HSE06 run on ZrO2 [Pca21], interstitial F (remark: the guest may have taken a host atom's site) finished: nearest-neighbour distance d_NN of F (neighbour: Zr), charge +1 = 2.14 angstrom